Q: What does SevenNet-l3i5 (machine-learned potential) give for ordered AlP$_{0.5}$As$_{0.5}$ (R3m)?
A: The lowest q = 0 optical phonon frequency ν$_{opt}$ (minus sign if imaginary) is 90.14 cm-1.

Task: estimate the PET-OMat-S (machine-learned potential) result for δ-CuTi (P4/mmm) (+2.4% uniaxial strain along [100]).
Answer: lowest q = 0 optical phonon frequency ν$_{opt}$ (minus sign if imaginary) 189.0 cm-1

Q: What does DFT-PBEsol give for β-LiAl (Fd-3m) (+2% biaxial strain in the (111) plane)?
A: The lowest q = 0 optical phonon frequency ν$_{opt}$ (minus sign if imaginary) is 250.1 cm-1.

Task: estimate the DFT-PBE result for ordered MgGa$_{0.5}$Al$_{1.5}$O$_4$ (C2/m).
Answer: lowest q = 0 optical phonon frequency ν$_{opt}$ (minus sign if imaginary) 158.1 cm-1

Task: estimate the Tersoff (force field) result for germanium-III.
Answer: lowest q = 0 optical phonon frequency ν$_{opt}$ (minus sign if imaginary) 53.02 cm-1

Task: estimate the MACE-MPA-0 (machine-learned potential) result for ordered Sn$_{0.5}$Si$_{0.5}$O$_2$ (C222$_1$).
Answer: lowest q = 0 optical phonon frequency ν$_{opt}$ (minus sign if imaginary) 52.50 cm-1

Q: What does PBE+D3(BJ) give for trigonal Te (P3221)?
A: The lowest q = 0 optical phonon frequency ν$_{opt}$ (minus sign if imaginary) is 81.16 cm-1.

Q: What does PET-OMat-S (machine-learned potential) give for Cu$_2$GePAs (P4mm)?
A: The lowest q = 0 optical phonon frequency ν$_{opt}$ (minus sign if imaginary) is 54.38 cm-1.

Q: What does DFT-PBEsol give for tetragonal BTO (P4mm)?
A: The lowest q = 0 optical phonon frequency ν$_{opt}$ (minus sign if imaginary) is -118.6 cm-1.

Task: estimate the DFT-r2SCAN result for In3GaP4 (Amm2) (+3.38% shear strain between [100] and [010]).
Answer: lowest q = 0 optical phonon frequency ν$_{opt}$ (minus sign if imaginary) 55.12 cm-1

Task: estimate the DFT-PBEsol result for cubic perovskite cesium cadmium fluoride.
Answer: lowest q = 0 optical phonon frequency ν$_{opt}$ (minus sign if imaginary) 77.25 cm-1

Q: What does DFT-PBEsol give for ordered ZnS$_{0.5}$Se$_{0.5}$ (P3m1) (at 0.5 GPa)?
A: The lowest q = 0 optical phonon frequency ν$_{opt}$ (minus sign if imaginary) is 60.15 cm-1 and the orientationally averaged electronic relative permittivity ε$_r$,∞ is 6.600.

Task: estimate the SevenNet-l3i5+D3(BJ) (machine-learned potential) result for LiLuH$_2$F$_2$ (R3m).
Answer: lowest q = 0 optical phonon frequency ν$_{opt}$ (minus sign if imaginary) -266.1 cm-1

Task: estimate the PET-OMAD-S (machine-learned potential) result for ordered InAs$_{0.25}$Sb$_{0.75}$ (Amm2).
Answer: lowest q = 0 optical phonon frequency ν$_{opt}$ (minus sign if imaginary) 34.97 cm-1

Q: What does PET-OMat-S (machine-learned potential) give for CeSm (P4/mmm)?
A: The lowest q = 0 optical phonon frequency ν$_{opt}$ (minus sign if imaginary) is 79.09 cm-1.

Task: estimate the DFT-r2SCAN result for MgCu (Pm-3m) (+2.25% shear strain between [001] and [110]).
Answer: lowest q = 0 optical phonon frequency ν$_{opt}$ (minus sign if imaginary) 229.7 cm-1

Q: What does PET-OMat-S (machine-learned potential) give for WSiC$_2$ (P3m1)?
A: The lowest q = 0 optical phonon frequency ν$_{opt}$ (minus sign if imaginary) is 44.97 cm-1.

Task: estimate the MACE-MPA-0 (machine-learned potential) result for CdPbSeTe (R3m).
Answer: lowest q = 0 optical phonon frequency ν$_{opt}$ (minus sign if imaginary) 46.49 cm-1

Q: What does DFT-PBE give for ordered Sc$_{0.25}$Al$_{0.25}$Ga$_{0.5}$N (R3m)?
A: The lowest q = 0 optical phonon frequency ν$_{opt}$ (minus sign if imaginary) is 110.6 cm-1, the orientationally averaged electronic relative permittivity ε$_r$,∞ is 8.280 and the direction-averaged n(0) is 2.877.

Q: What does DFT-PBEsol give for tetragonal PTO (P4mm) (+3.6% biaxial strain in the (100) plane) (remark: doubtful)?
A: The lowest q = 0 optical phonon frequency ν$_{opt}$ (minus sign if imaginary) is 65.18 cm-1.

Q: What does PET-OMat-S (machine-learned potential) give for Co$_6$VGe$_3$Si$_3$ (P6mm)?
A: The lowest q = 0 optical phonon frequency ν$_{opt}$ (minus sign if imaginary) is -96.73 cm-1.

Q: What does DFT-PBEsol give for W2MoSi6 (C222) (+1% biaxial strain in the (001) plane)?
A: The lowest q = 0 optical phonon frequency ν$_{opt}$ (minus sign if imaginary) is 154.6 cm-1.

Task: estimate the DFT-PBE result for GaSc$_2$N$_3$ (P-3m1) (at 3 GPa).
Answer: lowest q = 0 optical phonon frequency ν$_{opt}$ (minus sign if imaginary) 115.1 cm-1

In the lab, ZnS (cubic, F-43m) shows an electronic permittivity of 5.1 (298 K). In the lab, ZnS (wurtzite, P63mc) shows a size of the birefringence of 0.02. In the lab, ZnS (zincblende, F-43m) shows a refractive index of 2.36 (single crystal, n0).
Task: estimate the DFT-PBEsol result for 15R-zinc sulphide (R3m).
Answer: lowest q = 0 optical phonon frequency ν$_{opt}$ (minus sign if imaginary) 48.17 cm-1, orientationally averaged electronic relative permittivity ε$_r$,∞ 6.071, direction-averaged n(0) 2.464 and Δn (n$_e$ − n$_o$) 0.011